First-principles data

| Crystal | Symmetry | System | Functional | Result | observed |
|---|---|---|---|---|---|
| IPr3Ru3 | #166 | - | r2SCAN meta-GGA | density 7.14 g/cm³; energy above competing phases 26 meV/atom; states at Fermi level 0.56 per eV per atom | - |
| filled skutterudite CeFe4Sb12 | - | - | r2SCAN meta-GGA | density 7.95 g/cm³; energy above competing phases 47 meV/atom; cohesive energy 3.25 eV/atom; states at Fermi level 0.22 per eV per atom | - |
| CrI4Rb2 | #14 | - | r2SCAN+rVV10 | density 4.14 g/cm³; energy above competing phases 30 meV/atom; cohesive energy 2.80 eV/atom | - |
| AlLiTe3 | #9 | - | r2SCAN+rVV10 | density 4.25 g/cm³; energy above competing phases 124 meV/atom; cohesive energy 3.11 eV/atom | - |
| UTa4C5 | R-3m | - | r2SCAN meta-GGA | density 14.42 g/cm³; energy above competing phases -2 meV/atom; cohesive energy 8.19 eV/atom; states at Fermi level 0.46 per eV per atom | - |
| BaKO6Ta2 | #123 | - | r2SCAN meta-GGA | density 7.96 g/cm³; cohesive energy 6.65 eV/atom; states at Fermi level 0.181 per eV per atom | - |
| Cl6PtS2 | #2 | - | r2SCAN+D4 | density 3.44 g/cm³; energy above competing phases 55 meV/atom | - |
| LaMo3N5W | #99 | - | r2SCAN meta-GGA | density 9.10 g/cm³; cohesive energy 6.09 eV/atom; states at Fermi level 0.27 per eV per atom | - |
| KNaMgTe2 | P-1 | - | DFT (PBE) | density 3.18 g/cm³; cohesive energy 2.64 eV/atom | - |
| CoNi2Sc2Si5 | #72 | - | r2SCAN meta-GGA | density 4.91 g/cm³; cohesive energy 5.27 eV/atom; states at Fermi level 0.228 per eV per atom | - |
| ScCo4As2 | P42/mnm | - | r2SCAN meta-GGA | density 7.63 g/cm³; energy above competing phases 88 meV/atom; cohesive energy 4.52 eV/atom; states at Fermi level 0.69 per eV per atom | - |
| PmCuSi | P63/mmc | - | r2SCAN meta-GGA | density 6.58 g/cm³; energy above competing phases -49 meV/atom; states at Fermi level 0.43 per eV per atom | - |
| Co3Y2 | #71 | - | DFT (PBE) | density 6.66 g/cm³; energy above competing phases 13 meV/atom; cohesive energy 4.87 eV/atom; states at Fermi level 0.95 per eV per atom | - |
| Li2O | P4/nmm | - | r2SCAN meta-GGA | density 2.08 g/cm³; energy above competing phases 68 meV/atom; cohesive energy 3.91 eV/atom | Li2O (CaF2 type, Fm-3m): density = 2.013 g/cm³; Li2O (Fm-3m): cohesive energy = 275.99 kcal/mol, or 3.9894 eV per atom (single crystal, 0 K) |
| BaBr3Rb | #62 | - | r2SCAN meta-GGA | density 3.58 g/cm³; energy above competing phases 48 meV/atom; cohesive energy 3.64 eV/atom | - |
| szmikite (MnSO4·H2O) | - | - | r2SCAN+U | density 2.91 g/cm³; energy above competing phases -20 meV/atom | density = 2.95 g/cm³ (monoclinic, 298 K) |
| As2BaK4 | #115 | - | DFT (PBE) | density 2.93 g/cm³; energy above competing phases 175 meV/atom; cohesive energy 1.96 eV/atom | - |
| CsCl-type HfPd | - | - | DFT (PBE) | density 12.81 g/cm³; energy above competing phases 61 meV/atom; cohesive energy 5.66 eV/atom; states at Fermi level 0.91 per eV per atom | - |
| B4Fe2Ni2Zn | #71 | - | r2SCAN meta-GGA | density 7.21 g/cm³; cohesive energy 5.20 eV/atom; states at Fermi level 0.267 per eV per atom | - |
| Mn3O6W | #148 | - | r2SCAN+U | density 6.16 g/cm³; energy above competing phases 14 meV/atom | - |
| LiRhSr3 | #194 | - | r2SCAN+rVV10 | density 3.23 g/cm³; energy above competing phases 40 meV/atom; cohesive energy 2.74 eV/atom; states at Fermi level 0.68 per eV per atom | - |
| Fe4P3Si | #6 | - | r2SCAN meta-GGA | density 6.27 g/cm³; energy above competing phases 27 meV/atom; cohesive energy 4.56 eV/atom; states at Fermi level 0.38 per eV per atom | - |
| KMoO6Re | #131 | spin-paired calculation | r2SCAN meta-GGA | density 6.14 g/cm³; cohesive energy 5.46 eV/atom; states at Fermi level 0.222 per eV per atom | - |
| AuBiCaCs2 | #129 | - | DFT (PBE) | density 4.72 g/cm³; energy above competing phases 31 meV/atom; cohesive energy 2.34 eV/atom | - |